DFT results

crystal	system	functional	remark	result
HCOOH* → COOH* + H* on Ru(0001) precovered with 9.8 O/nm²	1.02 nm² cell	optB88-vdW//rev-vdW-DF2	the same calculation in rev-vdW-DF2 missed its lab check on clean surfaces' barriers; the barrier may be too high, as the path starts above the reactants' lowest state; any barrier to entering the layer is left out	Ea,app (from the gas-phase reactant) 0.18 eV
AlI* → Al* + I* on Al/Co-terminated CoAl(110) with 6.6 O/nm² preadsorbed	0.91 nm² cell	r²SCAN+rVV10//rev-vdW-DF2	the same calculation in rev-vdW-DF2 missed its lab check on clean surfaces' barriers; the energy of spin polarization is rev-vdW-DF2's; any barrier to entering the layer is left out; the slab's lower magnetic state isn't used	Ea,app (from the gas-phase reactant) -3.43 eV
reaction Rh(cod)(Cp)* → Rh(cod)* + (Cp)* on Rh(211) precovered with 1.1 (Cp) per nm²	1.78 nm² cell, cod: 1,5-cyclooctadiene	rev-vdW-DF2	this method missed its lab check on clean surfaces' barriers	Ea,app (from the gas-phase reactant) -2.38 eV; ΔETS relative to the clean surface (gas-phase reference for both) 0.55 eV
SiH₃N(CH₃)₂* dissociation to N(CH₃)₂* and SiH₃* on the Si-terminated TaSi₂(101̄2) surface at a precoverage of 6.5 I nm⁻²	1.53 nm² cell	rev-vdW-DF2	this method missed its lab check on clean surfaces' barriers; the surface itself rearranges; the layer rearranges into a higher form than its reference, and a lower one may exist; the search may have missed a lower arrangement of the layer	Ea,app (from the gas-phase reactant) 2.42 eV
Mo(C₆H₆)(CO)₃* → Mo(cyclo[CCHCHCHCHCH])(CO)₃* + H* on Mo(110) with 9.1 NH per nm² adsorbed beforehand	1.75 nm² cell	rev-vdW-DF2	this method missed its lab check on clean surfaces' barriers; the barrier may be too high, as the path starts above the reactants' lowest state; counts from the reactant's rearranged layer; the top may be too high, as its layer is in a higher form than the reactant's	Ea,app (from the gas-phase reactant) -2.27 eV
reaction CO* → C* + O* on Si-terminated tetragonal WSi2(112) precovered with 9.6 CO per nm²	1.24 nm² cell	r²SCAN+rVV10//rev-vdW-DF2	the same calculation in rev-vdW-DF2 missed its lab check on clean surfaces' barriers; the layer has a lower arrangement that the search missed; the surface itself rearranges; the search may have missed a lower arrangement of the layer; may include a further rebuilding of the surface; the layer is metastable	Ea,app (from the gas-phase reactant) 0.28 eV; ΔETS relative to the clean surface (gas-phase reference for both) 0.36 eV
reaction IrCl(CO)3* → IrCl(CO)2* + CO* on Si-terminated IrSi(011) (axes b < a < c) precovered with 3.8 N(CH3)2 per nm²	1.57 nm² cell	rev-vdW-DF2	this method missed its lab check on clean surfaces' barriers; the saddle has no imaginary mode on a rigid slab; any barrier to entering the layer is left out	Ea,app (from the gas-phase reactant) -2.30 eV
the reaction HCl* → Cl* + H* on Si-terminated PtSi(011) (axes b < a < c) precovered with 7.6 Pt per nm²	1.58 nm² cell	rev-vdW-DF2	this method missed its lab check on clean surfaces' barriers; the layer has a lower arrangement that the search missed; the saddle has no imaginary mode on a rigid slab	Ea,app (from the gas-phase reactant) -0.31 eV